First-principles data

[ωB97X-D3(BJ)] homogeneous gas reaction in which Pt(CH3)2 oxidatively adds SiH4 to afford PtH(SiH3)(CH3)2 (remark: a species has a lower, rearranged form; the bond is only partly broken in the product): change in entropy from reactants to products at 298 K and 1 bar = -128.9 J/(mol K), change in zero-point energy on reaction = 8.2 kJ mol⁻¹